Computed values

PtIrSi2 (Pmc2_1), superlattice, 1/1 stacking
functional: LAK
average DOS within approximately ±0.4 eV of the Fermi level: 0.142 states/eV per atom

Ag2RhRuW4 (Pmma), superlattice, 2/2 stacking
functional: DFT-PBEsol
average DOS within approximately ±0.4 eV of the Fermi level: 0.739 states/eV per atom

Cd2RbCsSb2 (P4mm)
functional: HSEsol
calculated VBM–CBM gap: 0.00 eV

SiSe2 (Ibam)
functional: GW (G0W0 from r2SCAN)
calculated VBM–CBM gap: 3.64 eV
experiment: SiSe2 (phase not stated): band gap 2.4 eV

LuCa2GeN (P4/mmm)
functional: DFT-r2SCAN
density: 5.509 g/cm^3
⟨d_NN⟩: 2.530 Å
a: 4.718 Å
c lattice constant: 4.629 Å
average bond length from Lu to its 2 closest atoms: 2.314 Å

Mo6Nb4TiTa (Cmmm), superlattice, 2/2 stacking
functional: DFT-r2SCAN
V/N: 16.5 Å³/atom

Ca2LiNaCl6 (R3), superlattice, 1/1 stacking
functional: r2SCAN+D3(BJ)
remark: doubtful: it includes the strain energy of another functional's geometry
enthalpy of formation: -2.52 eV atom⁻¹

Cr8NbTaHf2 (P-4m2), superlattice, 1/1 stacking
functional: TM
average DOS within approximately ±0.4 eV of the Fermi level: 0.720 states/eV per atom

GaPdCoSr (P2_1/m), superlattice, 2/2 stacking
functional: DFT-r2SCAN
average DOS within approximately ±0.4 eV of the Fermi level: 0.507 states/eV per atom
spin polarisation near the Fermi level: -23.17 %
maximum local spin moment: 1.724 Bohr magnetons

Cu2Co2NbTi (P-3m1)
functional: MACE-MPA-0 (machine-learned potential)
enthalpy of formation: -0.02 eV atom⁻¹

Ba2H2O2BrCl (P3m1), superlattice, 2/2 stacking
functional: PBEsol+D3(BJ)
enthalpy of formation: -2.34 eV atom⁻¹

AuPt4Ru (Amm2)
functional: DFT-PBEsol
enthalpy of formation: 0.12 eV atom⁻¹

Gd2SbO2 (I4/mmm)
functional: SOGGA
remark: doubtful: it includes the strain energy of another functional's geometry
enthalpy of formation: -2.72 eV atom⁻¹

Ti2CdAu (P4mm), 1 + 1 superlattice
functional: BLYP
remark: doubtful: the average over energy may be far from the value at the Fermi level itself, and can even change the other way
average DOS within approximately ±0.4 eV of the Fermi level: 0.872 states/eV per atom

MoCs2I6 (P-3m1)
functional: PET-OMat-S (machine-learned potential)
bulk modulus B: 6 GPa

V6TiHf (P4mm), superlattice, 1/1 stacking
functional: DFT (LDA)
average DOS within approximately ±0.4 eV of the Fermi level: 1.639 states/eV per atom